Simulation summary

- SrMg2Ag4 [I4/mmm]: PBEsol mean surface energy of the equilibrium shape 0.853 J/m², share of the equilibrium shape on its main form of face 43 %, flatness of the equilibrium shape 1.04, elongation of the equilibrium shape 1, sphericity of the equilibrium shape 0.97, formation energy of a 5 nm particle -0.108 eV per atom